Simulation summary

Q: What does DFT-LDA give for CdNSe3 (No. 12)?
A: The formation energy is 0.23 eV per atom.

Q: What does GGA-PBEsol give for Pt2Re3V3 (No. 187)?
A: The formation energy is -0.24 eV per atom.

Q: What does PET-MAD-S 1.6 (machine-learned potential) give for SnZr2N4 (Imma)?
A: The formation energy is -1.14 eV per atom.

Q: What does GGA-PBE give for BaSrTi2O6 (R3m)?
A: The formation energy is -3.09 eV per atom.

Task: estimate the PBE+D3(BJ) result for Zr2S3Te (P3m1).
Answer: formation energy -1.30 eV per atom

Task: estimate the MACE-MPA-0 (machine-learned potential) result for Ag2Au (No. 139).
Answer: formation energy -0.02 eV per atom

Q: What does GGA-PBE give for Bi4SeTe (No. 164) (remark: doubtful: it includes the strain energy of another functional's geometry)?
A: The formation energy is -0.10 eV per atom.

Task: estimate the r2SCAN+D3(BJ) result for PtSe4Ta (No. 10).
Answer: formation energy -0.56 eV per atom

Q: What does PET-OMat-S (machine-learned potential) give for TaW (No. 166)?
A: The formation energy is -0.07 eV per atom.

Q: What does PET-OMat-S (machine-learned potential) give for Au7In3 (No. 5)?
A: The formation energy is -0.13 eV per atom.

Q: What does GGA-PBE give for NTa (No. 194)?
A: The formation energy is -0.92 eV per atom.
In experiments on NTa (phase not stated), the formation enthalpy is -58.2 kcal/mol (298 K).

Task: estimate the DFT-LDA result for MoN2W (No. 156) (remark: doubtful: it includes the strain energy of another functional's geometry).
Answer: formation energy -0.65 eV per atom

Task: estimate the GGA-PBE result for Al4InSb5 (No. 8) (remark: doubtful: it includes the strain energy of another functional's geometry).
Answer: formation energy -0.15 eV per atom

Q: What does GGA-PBEsol give for Al2Ga2N3Sb (No. 6)?
A: The formation energy is -0.47 eV per atom.

Q: What does MACE-MPA-0 (machine-learned potential) give for Ge5Pb3Sn2 (No. 119)?
A: The formation energy is 0.17 eV per atom.

Task: estimate the GGA-PBE result for Al2Ba3Hf3N2 (No. 115) (remark: doubtful).
Answer: formation energy -0.20 eV per atom

Q: What does SCAN give for Al2LiRh (No. 225)?
A: The formation energy is -0.87 eV per atom.

Task: estimate the GGA-PBEsol result for LiNa2CuS2 (P-6m2).
Answer: formation energy -0.91 eV per atom

Q: What does GGA-PBEsol give for Ca3SSi (No. 156)?
A: The formation energy is -0.82 eV per atom.

Q: What does GGA-PBEsol give for PY (No. 194)?
A: The formation energy is -1.38 eV per atom.
When PY (NaCl type, Fm-3m) is measured, the formation enthalpy is -73.7 kcal/mol.

Task: estimate the r2SCAN meta-GGA result for a sheet of TaSnSe4 (remark: doubtful: it includes the strain energy of another functional's geometry).
Answer: formation energy -0.62 eV per atom

Task: estimate the optB88-vdW result for HfO8Ru2V (No. 115) (remark: doubtful: it includes the strain energy of another functional's geometry).
Answer: formation energy -2.22 eV per atom

Task: estimate the rev-vdW-DF2 result for Ge2Te5Y2 (No. 164).
Answer: formation energy -0.79 eV per atom

Q: What does PET-OMAD-S (machine-learned potential) give for InMo3Se3 (No. 176)?
A: The formation energy is -0.44 eV per atom.